Simulation summary

Q: What does r2SCAN give for SrMg4Ga4 in P4_2/nmc?
A: The plasma frequency ω_p is 2.66 eV, the rms band velocity at the Fermi level is 4.45 ×10⁵ m/s, the resistivity–mean free path product (ρλ) is 34.0 ×10⁻¹⁶ Ω m², the plasma frequency along the direction where it is lowest is 1.83 eV, the plasma frequency along the direction where it is highest is 3.00 eV and the ρλ along the most favorable axis is 27.7 ×10⁻¹⁶ Ω m².

Task: estimate the r2SCAN result for Dy3Si2O6Cl5 in C2/m.
Answer: mean net atomic charge of Dy from Bader analysis 2.23 e, mean net atomic charge of Si from Bader analysis 3.34 e, mean net atomic charge of O from Bader analysis -1.61 e and mean net atomic charge of Cl from Bader analysis -0.74 e

Q: What does r2SCAN give for Mg5Rh6Sn in Cmmm?
A: The mean Mg Bader volume is 5.1 Å^3, the mean Rh Bader volume is 23.1 Å^3 and the mean Sn Bader volume is 15.9 Å^3.

Q: What does r2SCAN+U give for In2CrWO8 in Cmmm?
A: The magnetic moment per atom is 0.0 μB/atom.